DFT results

tetragonal LaRhAsO (100) surface in P4/nmm, t_film = 8.2 Å by LDA => work function 3.86 eV
tetragonal YZrBi in P4/nmm by MACE-MPA-0 (machine-learned potential) (remark: without LO-TO splitting) => maximum zone-center phonon frequency (no LO-TO splitting) 175 cm-1
Nb5Bi in Cmmm by PBEsol => density of states within about 0.2 eV of the Fermi energy 0.853 states/eV per atom
tetragonal Pd₃Ni (100) surface in I4/mmm, t_film = 7.6 Å by r2SCAN => net spin moment 0.53 μ_B/atom
cubic perovskite strontium metasilicate, niobium on the silicon site, 7.14% Nb doping by PBEsol => total spin magnetic moment of the cell 1 Bohr magnetons, highest spin magnetic moment among all atomic sites 0.499 Bohr magnetons
Sc3Co2Ga in P4/mmm, neutral Sc vacancy (13-fold site), 24-atom cell by HSEsol => density of states within about 0.4 eV of the Fermi energy 0.342 states/eV per atom, DOS spin polarization near E_F 29.59 %, highest spin magnetic moment among all atomic sites 1.458 Bohr magnetons
tetragonal RuIr₄ (110) surface in I4/m, t_film = 17.1 Å by r2SCAN => work function 4.98 eV
triclinic CdAlCl₄ in P1̄, nanosheet, 2 layers thick by LDA => computed minimum direct band gap 3.033 eV
orthorhombic cobalt monogermanide (CoGe) in Pnma, (100)-oriented surface, t_film = 13.4 Å by PBEsol+DMFT => largest screened d-shell local moment in the paramagnetic phase 0.784 Bohr magnetons, maximum short-time (τ = 0) d-shell moment 1.556 Bohr magnetons, mass enhancement factor 2.128
fluorite-type PtSn₂, copper on the platinum site, 12.5% Cu doping by r2SCAN => a 6.476 Å, avg. dopant–NN distance (8 neighbors) 2.778 Å, relative variation of the volume per atom -0.364 %
tetragonal MnAlSi (110) surface in I4mm, t_film = 8.5 Å by optPBE-vdW => highest spin magnetic moment among all atomic sites 1.960 Bohr magnetons
hexagonal ordered In₁.₅Al₀.₅O₃ in P6̄m2, phosphorus on the oxygen site (next to 4 In), 1 out of 18 by r2SCAN => a 3.335 Å, c lattice constant 13.43 Å, avg. dopant–NN distance (4 neighbors) 2.673 Å, relative variation of the volume per atom 6.009 %
monoclinic In₆N₂P₃Sb in Pm, germanium on the phosphorus site (site 3 of 3), 1 out of 6 by r2SCAN => a 5.751 Å, cell parameter along the b axis 3.942 Å, c lattice constant 12.31 Å, avg. dopant–NN distance (4 neighbors) 2.628 Å, relative variation of the volume per atom 0.506 %
Ti2PdGe2 in P4/mbm by optB88-vdW => computed E_gap 0.00 eV
1T-tantalum disulfide, platinum on the tantalum site, 1 out of 9 by rVV10 => density of states within about 0.4 eV of the Fermi energy 0.482 states/eV per atom
tetragonal RhNiAl₂ in P4/mmm, neutral aluminum antisite on the nickel site (next to 8 Al, 1 Ni and 5 Rh), supercell of 24 atoms by PBEsol (remark: doubtful: the average over energy may be far from the value at the Fermi level itself, and can even change the other way) => density of states within about 0.4 eV of the Fermi energy 0.468 states/eV per atom
tetragonal Ti₃Rh₂Pd (110) surface in P4/mmm, t_film = 4.1 Å by r2SCAN => computed E_gap 0.00 eV
rhombohedral SrLaPSe in R3m, neutral phosphorus monovacancy, supercell of 28 atoms by PBEsol (remark: doubtful: the k-mesh, or the interpolation on it, may be too coarse) => total spin magnetic moment of the cell 0.500 Bohr magnetons
RhPdAs in P4/nmm, (100) surface, 9.6 Å film by PBEsol => work function 4.81 eV
tetragonal gallium arsenide (GaAs) in P4₂/mnm, (100)-oriented surface, t_film = 17.3 Å by HSEsol => computed minimum direct band gap 1.593 eV [experimental value: bulk GaAs (F-43m): band gap 1.42 eV (300 K, bulk)]
Hf4MoC5 in R-3m, neutral C interstitial, 30-atom cell by HSE06 => density of states within about 0.4 eV of the Fermi energy 0.156 states/eV per atom
monoclinic Rh₃Co₅ in P2/m by SevenNet-0 (machine-learned potential) => modulus of rigidity (Hill average) 55.95 GPa, VRH Young's modulus 151.8 GPa, isotropic Poisson ratio (VRH) 0.357, polycrystalline longitudinal elastic wave velocity v_l 4.924 km/s, v_t (polycrystal) 2.323 km/s, Θ_D (elastic) 339.2 K
tetragonal HfCoSi (100) surface in P4/nmm, t_film = 5.5 Å by r2SCAN => density of states within about 0.2 eV of the Fermi energy 0.933 states/eV per atom
La₂AgSi, (010)-oriented slab, thickness ≈ 9 Å, indices referred to the ordered cell, Cu substituted for the outermost Ag by PBEsol => average distance from each atom to its closest neighbor 2.778 Å, distance between the outermost atomic planes 6.533 Å, nearest-neighbor distance between a substituted site and the rest of the film 2.463 Å
MnB2SnO6 in R-3, neutral H interstitial, 40-atom cell by AM05+U => computed HOMO-LUMO gap 0.179 eV
cubic Ti₃HfCN₃ in Pm3̄m, neutral nitrogen antisite on the carbon site, supercell of 32 atoms by HSE06 => density of states within about 0.4 eV of the Fermi energy 0.319 states/eV per atom
hexagonal Ir₃Co (112̄0) surface in P6̄m2, t_film = 5.4 Å by PBEsol => work function 5.00 eV
trigonal ordered PtSe₁.₂Te₀.₈ in P3m1, chlorine on the selenium site (site 4 of 6), 1 out of 18 by MS1 (remark: doubtful: it includes the strain energy of another functional's geometry) => substitutional energy 0.67 eV
orthorhombic SrIn₅ in Cmmm by HSE06 (remark: doubtful: it includes the strain energy of another functional's geometry) => ΔE_f -0.23 eV per atom
rhombohedral Cs₄RbCuSb₂ in R3̄m by LDA => electron band mass 0.17 m₀
orthorhombic LiZnCl₃ in Cmc2₁, nanosheet, 1L by rVV10 => E_vac − E_VBM 7.92 eV
Mn2Fe2Co3Ni9 in Pmm2, Pd substituting for Ni (site 9 of 9), 5.56% Pd by r2SCAN => density of states within about 0.4 eV of the Fermi energy 0.548 states/eV per atom, DOS spin polarization near E_F -46.40 %, highest spin magnetic moment among all atomic sites 3.625 Bohr magnetons